crystal, system, functional, remark, "vertical trap level above EV of ZnO, charge state -1 → 0 [eV]", "E_rel (q: -1 → 0, after the vertical transition) [eV]", configuration-coordinate difference ΔQ between the 0 and -1 charge states [amu^½ Å]
interstitial H near the interface of amorphous Al2O3 on ZnO(11-20), "within amorphous Al2O3, 1.9 Å off interface 1, attached to 1 O in charge state q = +1, to 1 Al in charge state q = -1", HSE06, one site in one model; a metastable level; this method missed its lab check; includes rebonding, 0.07, 1.64, 6.4